DFT results

Crystal; Symmetry; System; Method; E_strain [meV atom⁻¹]; Uniaxial stress σ (positive in tension) [GPa]
Cu₂InAlO₄; P3̄m1; +3.6% uniaxial strain along [1-100]; LDA; 6.886; 5.242